We ran PBEsol on BaSr3Mg2SbAs3 (Cm) (remark: doubtful) and found that its one-third of the trace of the high-frequency dielectric tensor is 9.576 and its n∞ (orientational average) is 3.095.

We ran MACE-MPA-0 (machine-learned potential) on Y3LuAg2O4 (Amm2) and found that its ΔHf is -2.51 eV/atom.

We ran LDA on ScPdP (F-43m) and found that its ΔHf is -1.13 eV/atom.

When BaMgAlSn2 (I-4m2) is calculated with HSE06, the DOS near EF (about ±0.2 eV) is 0.386 states/eV per atom.

When Al3NPAs (Imm2) (+0.5% uniaxial strain along [010]) is calculated with r2SCAN0, the calculated band gap Eg is 2.16 eV.

We ran PET-MAD-S 1.6+D3(BJ) (machine-learned potential) on PdPbF6 (R-3) ((0001) plane strained biaxially by -1%) (remark: without LO-TO splitting) and found that its highest-frequency Γ mode without LO–TO splitting is 564 cm-1.

We ran HSE06 on La4O (Pm-3m) and found that its volume per atom is 28.5 A^3/atom.

We ran PBEsol on Cs3NaS (Pm-3m) and found that its volume per atom is 61.5 A^3/atom.